Calculated properties

Within HSE06, monoclinic PtGeIrAsS2 (Pc) (carriers: electrons) is found to have a minimum vertical separation between the two lowest conduction bands near the CBM (HSE06, up to 5 eV) of 0.06 eV.
Within HSE06, hexagonal GaGeSe (P6_3mc) is found to have a minimum vertical separation between the two lowest conduction bands near the CBM (HSE06, up to 5 eV) of 0.51 eV and a HSE06 mean in-plane electron mass m*∥ of 0.13 m_e.
tetragonal PbSe (I4_1/amd) was studied in HSE06, where its minimum vertical separation between the two lowest conduction bands near the CBM (HSE06, up to 5 eV) equals 0.13 eV.
Within HSE06, trigonal InGe2Se (P3m1) (carriers: electrons) is found to have a minimum vertical separation between the two lowest conduction bands near the CBM (HSE06, up to 5 eV) of 0.37 eV.
Within HSE06, SnICl (Pnma) (carriers: electrons) is found to have a minimum vertical separation between the two lowest conduction bands near the CBM (HSE06, up to 5 eV) of 0.00 eV and a HSE06-calculated limited DOS effective mass of electrons of 2.25 m_e.
Within HSE06, orthorhombic BeAlSnP3 (Imm2) is found to have a minimum vertical separation between the two lowest conduction bands near the CBM (HSE06, up to 5 eV) of 0.26 eV.
Within HSE06, monoclinic Hf3OS5 (P2_1/m) (carriers: electrons) is found to have a minimum vertical separation between the two lowest conduction bands near the CBM (HSE06, up to 5 eV) of 0.00 eV and a HSE06-calculated limited DOS effective mass of electrons of 1.21 m_e.
orthorhombic Ba3AlSb3 (Cmce) was studied in HSE06, where its minimum vertical separation between the two lowest conduction bands near the CBM (HSE06, up to 5 eV) equals 0.33 eV.
Within HSE06, monoclinic ordered ZrSe2.5S0.5 (Pm) (carriers: electrons) is found to have a minimum vertical separation between the two lowest conduction bands near the CBM (HSE06, up to 5 eV) of 0.20 eV and a HSE06-calculated limited DOS effective mass of electrons of 0.82 m_e.
Within HSE06, hexagonal SiP (P6_3/mmc) is found to have a minimum vertical separation between the two lowest conduction bands near the CBM (HSE06, up to 5 eV) of 0.06 eV and a HSE06-calculated limited DOS effective mass of electrons of 1.06 m_e.
Within HSE06, tetragonal In2GeSe (I-42d) (carriers: electrons) is found to have a minimum vertical separation between the two lowest conduction bands near the CBM (HSE06, up to 5 eV) of 1.66 eV.
HgGa2Si6Se2 (R-3m) (carriers: electrons) was studied in HSE06, where its minimum vertical separation between the two lowest conduction bands near the CBM (HSE06, up to 5 eV) equals 0.05 eV.
AlGeS (R-3m) was studied in HSE06, where its minimum vertical separation between the two lowest conduction bands near the CBM (HSE06, up to 5 eV) equals 0.16 eV and its HSE06-calculated limited DOS effective mass of electrons equals 1.89 m_e.
CsSmCdTe3 (Cmcm) was studied in HSE06 (remark: without spin-orbit coupling), where its minimum vertical separation between the two lowest conduction bands near the CBM (HSE06, up to 5 eV) equals 0.16 eV.
trigonal Cu2ZnGaSi2P3S3 (P3_1) was studied in HSE06, where its minimum vertical separation between the two lowest conduction bands near the CBM (HSE06, up to 5 eV) equals 0.01 eV and its HSE06-calculated limited DOS effective mass of electrons equals 1.30 m_e.
Within HSE06, chalcopyrite BeGeP2 is found to have a minimum vertical separation between the two lowest conduction bands near the CBM (HSE06, up to 5 eV) of 0.00 eV.
β-In2Se3 (carriers: both) was studied in HSE06, where its minimum vertical separation between the two lowest conduction bands near the CBM (HSE06, up to 5 eV) equals 2.96 eV, its HSE06 hole effective mass along the lightest direction equals 0.28 m_e, its HSE06 hole effective mass along the heaviest direction equals 1.34 m_e, its assured m*_DOS,h (HSE06) equals 3.22 m_e, its HSE06 hole complexity factor equals 12.9 and its assured Nv*K* for holes (HSE06) equals 12.9.
Within HSE06, orthorhombic RuBeSi (Fdd2) is found to have a minimum vertical separation between the two lowest conduction bands near the CBM (HSE06, up to 5 eV) of 0.31 eV.
trigonal GaAlGe2Si4Te2 (P3m1) was studied in HSE06, where its minimum vertical separation between the two lowest conduction bands near the CBM (HSE06, up to 5 eV) equals 0.04 eV.
Within HSE06, YZnAsO (R-3m) is found to have a minimum vertical separation between the two lowest conduction bands near the CBM (HSE06, up to 5 eV) of 0.69 eV and a HSE06-calculated limited DOS effective mass of electrons of 0.38 m_e.
Within HSE06, orthorhombic Li2HgTe2 (Fdd2) (carriers: both) is found to have a minimum vertical separation between the two lowest conduction bands near the CBM (HSE06, up to 5 eV) of 0.09 eV, a HSE06 hole effective mass along the lightest direction of 0.55 m_e, a HSE06 hole effective mass along the heaviest direction of 1.13 m_e, an assured m*_DOS,h (HSE06) of 1.27 m_e, a HSE06 hole complexity factor of 2.6 and an assured Nv*K* for holes (HSE06) of 2.6.
Within HSE06, chalcopyrite ZnSnN2 is found to have a minimum vertical separation between the two lowest conduction bands near the CBM (HSE06, up to 5 eV) of 2.68 eV.
trigonal Si6As8Se3 (P31m) (carriers: electrons) was studied in HSE06, where its minimum vertical separation between the two lowest conduction bands near the CBM (HSE06, up to 5 eV) equals 0.02 eV and its HSE06-calculated limited DOS effective mass of electrons equals 1.80 m_e.
Within HSE06, tetragonal Ag2ZnSnS4 (I-42m) is found to have a minimum vertical separation between the two lowest conduction bands near the CBM (HSE06, up to 5 eV) of 2.07 eV and a HSE06-calculated limited DOS effective mass of electrons of 0.19 m_e.